compound & case & method & remark & energy of interstitial N above the most favourable N configuration there [eV] \\
\hline
N diffusion along the coincidence interface of Ru(0001) with O-terminated α-quartz SiO2(0001) & coincidence-site match of 13:4 surface cells, θ = 13.9°, SiO$_2$ strain -0.9%, -0.9% & RPBE & the same calculation in r2SCAN missed its lab check; an idealized interface; some host atoms leave their sites in the lowest form & 0.00 \\